| formula | symmetry | functional | result |
|---|---|---|---|
| CoAgTe4 | P2_1/c | PBEsol | average distance from the Ag site to its 6 nearest neighbors 2.845 angstrom |
| SnZrSi2O8 | I-4m2 | HSE06 | calculated energy band gap 4.67 eV |